Simulation summary

We ran DFT-r2SCAN on a Ga atom (bonded to 4 O; 1.95 Å from the defect) at an O vacancy (charge +2; the missing O was bonded to 2 Ga and 1 Zn; nearest metals Ga at 2.0 Å, Ga at 2.4 Å, Zn at 2.9 Å, Ga at 3.0 Å and Zn at 3.7 Å) in amorphous Ga-Zn-O with Ga:Zn = 2:1 (remark: such values missed their lab check; a learned potential made the glass; includes a lasting rearrangement of the glass) and found that its ⁷¹Ga C_Q is -21.8 MHz and its asymmetry η<sub>Q</sub> of the quadrupole coupling tensor is 0.55.
We ran DFT-r2SCAN on a Ga atom (bonded to 4 O; to 5 O without the defect; 3.43 Å from the defect) at an O vacancy (charge +2; the missing O was bonded to 1 In and 2 Ga; nearest metals Ga at 2.4 Å, Ga at 2.6 Å, In at 2.6 Å, In at 3.0 Å and Ga at 3.1 Å) in amorphous In-Ga oxide (In:Ga = 1:5) (remark: such values missed their lab check; a learned potential made the glass; includes a lasting rearrangement of the glass) and found that its ⁷¹Ga C_Q is -9.2 MHz and its asymmetry η<sub>Q</sub> of the quadrupole coupling tensor is 0.20.
We ran DFT-r2SCAN on a Ga atom (bonded to 5 O; 3.82 Å from the defect) at an O vacancy (charge +2; the missing O was bonded to 1 Ga and 2 Zn; nearest metals Ga at 2.2 Å, Zn at 2.4 Å, Zn at 2.6 Å, Ga at 3.2 Å and Ga at 3.5 Å) in amorphous 1:4:1 indium-gallium-zinc oxide (remark: such values missed their lab check; a learned potential made the glass; includes a lasting rearrangement of the glass) and found that its ⁷¹Ga C_Q is 19.2 MHz and its asymmetry η<sub>Q</sub> of the quadrupole coupling tensor is 0.73.
We ran LAK on r2SCAN geometries on a Ga atom (bonded to 6 O; to 5 O without the defect; 2.05 Å from the defect) at an O vacancy (charge +2; the missing O was bonded to 1 In, 2 Ga and 1 Zn; nearest metals In at 2.0 Å, Ga at 2.0 Å, Zn at 2.2 Å, Ga at 2.4 Å and Ga at 3.4 Å) in amorphous 2:3:1 indium-gallium-zinc oxide (remark: such values missed their lab check; a learned potential made the glass; includes a lasting rearrangement of the glass) and found that its ⁷¹Ga C_Q is 10.8 MHz.
When a Ga atom (neighbours O at 1.83, 1.83, 1.84 and 1.85 Å; nearest metal Ga at 2.79 Å; 3.03 Å from the defect) at interstitial H (charge +1; as a hydroxyl; nearest metals Ga at 2.4 Å, Ga at 2.5 Å, Ga at 2.9 Å, Ga at 3.0 Å and Ga at 3.0 Å) in amorphous Ga-Zn-O with Ga:Zn = 5:1 is calculated with LAK on r2SCAN geometries (remark: such values missed their lab check; a learned potential made the glass), the ⁷¹Ga C_Q is -15.1 MHz and the asymmetry η<sub>Q</sub> of the quadrupole coupling tensor is 0.83.
We ran DFT-r2SCAN on a Ga atom (bonded to 4 O; 2.57 Å from the defect) at interstitial H (charge -1; as a hydroxyl; nearest metals Ga at 2.4 Å, Ga at 2.6 Å, Zn at 2.7 Å, Ga at 2.8 Å and Ga at 2.8 Å) in amorphous Ga-Zn oxide (Ga:Zn = 1:1) (remark: such values missed their lab check; a learned potential made the glass; metals trap two of the electrons) and found that its ⁷¹Ga C_Q is 20.8 MHz and its asymmetry η<sub>Q</sub> of the quadrupole coupling tensor is 0.35.
We ran HSE06 on r2SCAN geometries on a Ga atom (bonded to 4 O; 3.76 Å from the defect) at interstitial H (charge -1; as a hydroxyl; nearest metals Ga at 2.3 Å, In at 2.6 Å, In at 2.7 Å, Ga at 2.7 Å and Ga at 2.7 Å) in amorphous In-Ga-O with In:Ga = 1:1 (remark: such values missed their lab check; a learned potential made the glass; metals trap two of the electrons, and in HSE06 such forms are almost never as stable as charge +1; includes a lasting rearrangement of the glass; the sign means little, as η is near 1) and found that its ⁷¹Ga C_Q is 10.9 MHz.
When a Ga atom (bonded to 4 O at 1.83 to 1.91 Å) (the lower in coupling of 2 such) in amorphous Ga2O3 (defect-free, quenched sample 5) is calculated with HSE06 on r2SCAN geometries (remark: such values missed their lab check; a learned potential made the glass), the ⁷¹Ga C_Q is -29.1 MHz.
When a Ga atom (bonded to 5 O; 3.04 Å from the defect) at an O vacancy holding one H (charge -1; as H on metal; the missing O was bonded to 1 In and 2 Ga; nearest metals In at 1.5 Å, Ga at 2.1 Å, Ga at 2.1 Å, In at 3.2 Å and Ga at 3.4 Å) in amorphous In-Ga-O with In:Ga = 2:1 is calculated with LAK on r2SCAN geometries (remark: such values missed their lab check; a learned potential made the glass; the structure isn't a minimum in HSE06; it may ionize in a larger cell; metals trap two of the electrons, and in HSE06 such forms are almost never as stable as charge +1), the ⁷¹Ga C_Q is 14.4 MHz.
We ran LAK on r2SCAN geometries on a Ga atom (bonded to 4 O; 3.09 Å from the defect) at an O vacancy holding two H (charge 0; as two H on metals; the missing O was bonded to 1 In, 1 Ga and 1 Zn; nearest metals Ga at 1.8 Å, Zn at 1.9 Å, In at 2.2 Å, Ga at 3.2 Å and Ga at 3.5 Å) in amorphous In-Ga-Zn oxide (In:Ga:Zn = 3:2:1) (remark: such values missed their lab check; a learned potential made the glass) and found that its ⁷¹Ga C_Q is -18.0 MHz.
When a Ga atom (bonded to 4 O; to 5 O without the defect; 2.30 Å from the defect) at an O vacancy (charge +2; the missing O was bonded to 1 In, 2 Ga and 1 Zn; nearest metals In at 1.9 Å, Ga at 2.2 Å, Zn at 2.2 Å, Ga at 2.3 Å and Zn at 2.9 Å) in amorphous In-Ga-Zn oxide (In:Ga:Zn = 2:1:1) is calculated with DFT-r2SCAN (remark: such values missed their lab check; a learned potential made the glass), the ⁷¹Ga C_Q is -12.0 MHz and the asymmetry η<sub>Q</sub> of the quadrupole coupling tensor is 0.64.